Mn3Co (P63/mmc), at 2 GPa by GGA-PBEsol -> c33 626.4 GPa, c44 168.6 GPa, Poisson's ratio (Hill) 0.270, polycrystalline longitudinal elastic wave velocity v_l 7.704 km/s, speed of sound (shear waves, polycrystal) 4.327 km/s, Debye temperature from elastic wave velocities 663.5 K
Ba₂IrCuO₆ (I4/m, No. 87) by GGA-PBEsol (remark: doubtful) -> degree of spin polarisation around E_F 45.46 %